Computed values

compound, system, functional, remark, E_ads of the molecule (negative = bound) [eV]
non-crystalline SiO₂ with 4.1 surface OH groups per square nanometer, "dichlorobis(cyclopentadienyl)hafnium adsorbed on a full inhibitor layer of (dimethylamino)trimethylsilane (bound by SiMe3(NMe2) + H* → SiC3H9* + C2H7N; 2.8 per nm²), less one molecule per cell,, 1.45 nm² cell", ωB97M-V//r2SCAN+rVV10, not checked against measurements; one patch of a glass that a learned potential made; the slab has a lower form, -0.99